crystal & symmetry & theory & result \\
\hline
Mg$_{4}$TaNbO$_{9}$ & #158 & DFT-HSE06 & formation energy -2.94 eV atom⁻¹ \\
Mn$_{8}$Si & #139 & SevenNet-l3i5 (machine-learned potential) & lowest optical phonon frequency at Γ (imaginary shown as negative) 139.4 cm⁻¹ \\